Calculated properties

orthorhombic HfO₂ [Pca2₁], migration of the Mg interstitial, path: the lowest for long-range travel along one line, charge +2
functional: r2SCAN
remark: not checked against measurements
activation energy for migration under hydrostatic strain, volume change -1.5%: 2.321 eV
activation energy for migration under hydrostatic strain, volume change +1.5%: 2.395 eV
migration barrier E_m (ε_biaxial = +2%, (001) plane): 2.491 eV
activation energy for migration with uniaxial stress along [100] giving -1% strain: 2.343 eV
activation energy for migration with uniaxial stress along [100] giving +1% strain: 2.378 eV

diamond-cubic Ge, migration of the Sb interstitial, path: the lowest for long-range travel, charge +1
functional: r2SCAN
remark: a rival form or path lies close; this method missed its lab check
activation energy for migration under hydrostatic strain, volume change -1.5%: 0.820 eV
activation energy for migration under hydrostatic strain, volume change +1.5%: 0.774 eV
E_m at -2% biaxial (001) in-plane strain, most favourable orientation: 0.780 eV
E_m at +2% biaxial (001) in-plane strain, most favourable orientation: 0.645 eV
E_m under [110] uniaxial stress at -1% strain (most favourable orientation): 0.768 eV
E_m under [110] uniaxial stress at +1% strain (most favourable orientation): 0.730 eV

diamond cubic Si [Fd-3m], Mg migration by the interstitial mechanism, path: the lowest for long-range travel, charge +2
functional: r2SCAN
remark: this method missed its lab check
activation energy for migration under hydrostatic strain, volume change -1.5%: 1.129 eV
activation energy for migration under hydrostatic strain, volume change +1.5%: 1.044 eV
E_m at -2% biaxial (001) in-plane strain, most favourable orientation: 1.153 eV
E_m at +2% biaxial (001) in-plane strain, most favourable orientation: 1.011 eV
E_m under [110] uniaxial stress at -1% strain (most favourable orientation): 1.076 eV
E_m under [110] uniaxial stress at +1% strain (most favourable orientation): 1.045 eV

cubic NiSi₂ [Fm3̄m], vacancy-assisted diffusion of substitutional B on Si sites, path: the lowest for long-range travel
functional: PBEsol
remark: not checked against measurements
activation energy for migration under hydrostatic strain, volume change -1.5%: 1.324 eV
activation energy for migration under hydrostatic strain, volume change +1.5%: 1.349 eV
E_m at -2% biaxial (001) in-plane strain, most favourable orientation: 1.268 eV
E_m at +2% biaxial (001) in-plane strain, most favourable orientation: 1.284 eV
E_m under [100] uniaxial stress at -1% strain (most favourable orientation): 1.333 eV
E_m under [100] uniaxial stress at +1% strain (most favourable orientation): 1.332 eV

wurtzite AlN [P6₃mc], migration of the Mg interstitial, path: the lowest for long-range travel within one plane, charge +2
functional: r2SCAN
remark: a rival form or path lies close; not checked against measurements
activation energy for migration under hydrostatic strain, volume change -1.5%: 1.884 eV
activation energy for migration under hydrostatic strain, volume change +1.5%: 1.831 eV
migration barrier E_m (ε_biaxial = -2%, (001) plane): 1.921 eV
migration barrier E_m (ε_biaxial = +2%, (001) plane): 1.760 eV
E_m under [100] uniaxial stress at -1% strain (most favourable orientation): 1.835 eV
E_m under [100] uniaxial stress at +1% strain (most favourable orientation): 1.806 eV

c-In₂O₃, migration of the Si interstitial, path: the lowest for long-range travel, charge +4
functional: r2SCAN
remark: not checked against measurements
activation energy for migration under hydrostatic strain, volume change -1.5%: 2.237 eV
activation energy for migration under hydrostatic strain, volume change +1.5%: 2.449 eV
E_m at -2% biaxial (001) in-plane strain, most favourable orientation: 2.095 eV
E_m at +2% biaxial (001) in-plane strain, most favourable orientation: 2.254 eV
E_m under [110] uniaxial stress at -1% strain (most favourable orientation): 2.235 eV
E_m under [110] uniaxial stress at +1% strain (most favourable orientation): 2.354 eV

diamond (C), migration of the S interstitial, path: the lowest for long-range travel, charge 0
functional: r2SCAN
remark: a rival form or path lies close; this method missed its lab check
activation energy for migration under hydrostatic strain, volume change -1.5%: 4.064 eV
activation energy for migration under hydrostatic strain, volume change +1.5%: 3.951 eV
E_m at -2% biaxial (001) in-plane strain, most favourable orientation: 5.129 eV
E_m at +2% biaxial (001) in-plane strain, most favourable orientation: 4.251 eV
E_m under [110] uniaxial stress at -1% strain (most favourable orientation): 4.113 eV
E_m under [110] uniaxial stress at +1% strain (most favourable orientation): 3.946 eV

Cu [Fm-3m], Pd migration by the vacancy mechanism, path: the lowest for long-range travel, on Cu's site, paired with a vacancy of Cu
functional: PBEsol
remark: a rival form or path lies close; this method missed its lab check
activation energy for migration under hydrostatic strain, volume change -1.5%: 0.993 eV
activation energy for migration under hydrostatic strain, volume change +1.5%: 0.964 eV
E_m at -2% biaxial (111) in-plane strain, most favourable orientation: 0.959 eV
E_m at +2% biaxial (111) in-plane strain, most favourable orientation: 0.887 eV
E_m under [100] uniaxial stress at -1% strain (most favourable orientation): 0.949 eV
E_m under [100] uniaxial stress at +1% strain (most favourable orientation): 0.919 eV